According to r2SCAN, a PtY₅Zn₄(101) slab (P4/mmm) (3.5 Å thick) has a mean nearest-neighbor separation of 2.816 Å, a film thickness measured between the outermost atomic centers of 2.983 Å and a minimum nearest-neighbour distance of 2.680 Å. At the r2SCAN level, an Al₃Ni₂V(110) slab (P4/mmm) (7.8 Å thick) shows a mean nearest-neighbor separation of 2.443 Å, a film thickness measured between the outermost atomic centers of 6.184 Å and a minimum nearest-neighbour distance of 2.371 Å. At the r2SCAN level, the (100) surface of K2CuNbSe4 (Fddd) (5.7 Å film) shows a mean nearest-neighbor separation of 2.605 Å, a film thickness measured between the outermost atomic centers of 6.372 Å and a minimum nearest-neighbour distance of 2.282 Å. At the r2SCAN level, an AgAl₂V(110) slab (P4/mmm) (9.7 Å thick) shows a mean nearest-neighbor separation of 2.684 Å, a film thickness measured between the outermost atomic centers of 7.980 Å and a minimum nearest-neighbour distance of 2.586 Å. According to PBEsol, a (112̄0) surface slab of C₂Ta₂V (≈9-Å-thick layer with the outermost Ta substituted by Hf, indices in the ordered crystal's lattice basis) has a mean nearest-neighbor separation of 2.056 Å, a thickness t measured between outermost atomic centres of 7.853 Å and a distance from a substituent to the closest unsubstituted atom of the slab of 2.110 Å. At the HSE06 level, an As₄BeSn₂Zn(100) slab (I4̄) (11.4 Å thick) shows a mean nearest-neighbor separation of 2.392 Å, a film thickness measured between the outermost atomic centers of 11.55 Å and a minimum nearest-neighbour distance of 2.238 Å. According to r2SCAN, an Au₂S₄SnSr(010) slab (I222) (7.6 Å thick) has a mean nearest-neighbor separation of 2.417 Å, a film thickness measured between the outermost atomic centers of 7.100 Å and a minimum nearest-neighbour distance of 2.321 Å. At the PBEsol level, a Br₆InSnY(112̄0) slab (P312) (11.1 Å thick) shows a mean nearest-neighbor separation of 2.775 Å, a film thickness measured between the outermost atomic centers of 10.06 Å and a minimum nearest-neighbour distance of 2.678 Å. According to PBEsol, the (101) surface of YGa6 (P4/nbm) (9.2 Å film) has a mean nearest-neighbor separation of 2.592 Å, a film thickness measured between the outermost atomic centers of 8.696 Å and a minimum nearest-neighbour distance of 2.467 Å. According to r2SCAN, a Pd₄Zn₅Zr(110) slab (P4/mmm) (8.7 Å thick) has a mean nearest-neighbor separation of 2.607 Å, a film thickness measured between the outermost atomic centers of 6.687 Å and a minimum nearest-neighbour distance of 2.536 Å. According to r2SCAN, the (010) surface of La2CoPtGe4 (Amm2) (4.3 Å film) has a mean nearest-neighbor separation of 2.601 Å, a film thickness measured between the outermost atomic centers of 3.498 Å and a minimum nearest-neighbour distance of 2.404 Å. According to r2SCAN, a Te₃Ti₂(010) slab (C2/m) (5.6 Å thick) has a mean nearest-neighbor separation of 2.661 Å, a film thickness measured between the outermost atomic centers of 4.595 Å and a minimum nearest-neighbour distance of 2.581 Å. At the r2SCAN level, a C14 Laves phase Cr₂Ti(101̄0) slab (12.5 Å thick) shows a mean nearest-neighbor separation of 2.479 Å, a film thickness measured between the outermost atomic centers of 11.01 Å and a minimum nearest-neighbour distance of 2.222 Å. According to r2SCAN, a CuIn₃(110) slab (P2₁/m) (3.5 Å thick) has a mean nearest-neighbor separation of 2.663 Å, a film thickness measured between the outermost atomic centers of 3.168 Å and a minimum nearest-neighbour distance of 2.630 Å. According to r2SCAN, the (11-20) surface of MgZr2N (R3m) (4.9 Å film) has a mean nearest-neighbor separation of 2.375 Å, a film thickness measured between the outermost atomic centers of 3.174 Å and a minimum nearest-neighbour distance of 2.067 Å. At the r2SCAN level, a Cr₂Ga₄Sc(101) slab (I4/mmm) (11.8 Å thick) (remark: doubtful) shows a mean nearest-neighbor separation of 2.552 Å, a film thickness measured between the outermost atomic centers of 10.73 Å and a minimum nearest-neighbour distance of 2.467 Å. At the r2SCAN level, an Au₃Pt(110) slab (P4/mmm) (4.1 Å thick) shows a mean nearest-neighbor separation of 2.782 Å, a film thickness measured between the outermost atomic centers of 2.143 Å and a minimum nearest-neighbour distance of 2.686 Å. According to r2SCAN, a S₂Sc₃Se(100) slab (Immm) (7.4 Å thick) has a mean nearest-neighbor separation of 2.541 Å, a film thickness measured between the outermost atomic centers of 5.946 Å and a minimum nearest-neighbour distance of 2.458 Å. According to r2SCAN, an Ag₃W₅(100) slab (Immm) (8.3 Å thick) has a mean nearest-neighbor separation of 2.604 Å, a film thickness measured between the outermost atomic centers of 7.151 Å and a minimum nearest-neighbour distance of 2.480 Å. At the PBEsol level, a (112̄0) surface slab of Si₂TaTi (thickness ≈ 7 Å, indexed as {110} in the underlying cubic cell, C substituted for the outermost Si) shows a mean nearest-neighbor separation of 2.184 Å, a thickness t measured between outermost atomic centres of 5.006 Å and a distance from a substituent to the closest unsubstituted atom of the slab of 2.047 Å. At the r2SCAN level, an AuCuPd₂Sn₄(101̄0) slab (P3̄m1) (10.7 Å thick) shows a mean nearest-neighbor separation of 2.674 Å, a film thickness measured between the outermost atomic centers of 9.386 Å and a minimum nearest-neighbour distance of 2.627 Å. At the r2SCAN level, an InNTi₂(112̄0) slab (R3̄m) (9.2 Å thick) shows a mean nearest-neighbor separation of 2.251 Å, a film thickness measured between the outermost atomic centers of 8.118 Å and a minimum nearest-neighbour distance of 1.950 Å. At the r2SCAN level, the (10-11) surface of BaZn2Bi2 (P-3m1) (10.8 Å film) shows a mean nearest-neighbor separation of 2.880 Å, a film thickness measured between the outermost atomic centers of 7.718 Å and a minimum nearest-neighbour distance of 2.646 Å. At the PBEsol level, the (001) surface of Co3PtNi2 (I41/amd) (15.8 Å film) shows a mean nearest-neighbor separation of 2.462 Å, a film thickness measured between the outermost atomic centers of 14.00 Å and a minimum nearest-neighbour distance of 2.428 Å. According to PBEsol, a (110) film of YAlSi (about 7 Å thick (on the ordered crystal's own axes), with Ga for the outermost Al) has a mean nearest-neighbor separation of 2.590 Å, a thickness t measured between outermost atomic centres of 5.735 Å and a distance from a substituent to the closest unsubstituted atom of the slab of 2.444 Å. At the r2SCAN level, an ordered W₀.₅Mo₀.₅(010) slab (Cmme) (4.5 Å thick) shows a mean nearest-neighbor separation of 2.586 Å, a film thickness measured between the outermost atomic centers of 2.097 Å and a minimum nearest-neighbour distance of 2.545 Å. According to PBEsol, an AgHfZn(112̄0) slab (P6̄m2) (9.0 Å thick) has a mean nearest-neighbor separation of 2.709 Å, a film thickness measured between the outermost atomic centers of 7.020 Å and a minimum nearest-neighbour distance of 2.544 Å. According to PBEsol, a (110) surface slab of InNbZr₂ (ca. 12 Å thick, outermost indium exchanged for tin) has a mean nearest-neighbor separation of 2.906 Å, a thickness t measured between outermost atomic centres of 10.44 Å and a distance from a substituent to the closest unsubstituted atom of the slab of 3.051 Å. According to r2SCAN, a Co₆V₇(101̄1) slab (R3̄m) (11.9 Å thick) has a mean nearest-neighbor separation of 2.353 Å, a film thickness measured between the outermost atomic centers of 11.31 Å and a minimum nearest-neighbour distance of 2.275 Å. According to r2SCAN, an In₃Te(110) slab (P4/mmm) (13.9 Å thick) has a mean nearest-neighbor separation of 3.252 Å, a film thickness measured between the outermost atomic centers of 11.53 Å and a minimum nearest-neighbour distance of 3.198 Å. According to r2SCAN, an Au₂Sn₃(0001) slab (P6₃/mmc) (19.7 Å thick) has a mean nearest-neighbor separation of 2.831 Å, a film thickness measured between the outermost atomic centers of 18.15 Å and a minimum nearest-neighbour distance of 2.763 Å. At the r2SCAN level, an AuBa₂N₂(010) slab (C2/c) (4.3 Å thick) shows a mean nearest-neighbor separation of 2.147 Å, a film thickness measured between the outermost atomic centers of 3.160 Å and a minimum nearest-neighbour distance of 1.258 Å.